Calculated properties

When monoclinic Cr4 Fe1 Mg1 O8 (space group Cm) (at 600 K) is calculated with r2SCAN+U, the lattice thermal conductivity is 9.4 W/(m K), the isotopically pure lattice thermal conductivity is 9.5 W/(m K), the lattice thermal conductivity in 100 nm grains is 5.6 W/(m K), the lattice thermal diffusivity is 2.6 mm²/s, the isochoric heat capacity is 3.62 MJ/(m³ K) and the heat capacity weighted anharmonic linewidth percent of frequency is 1.6.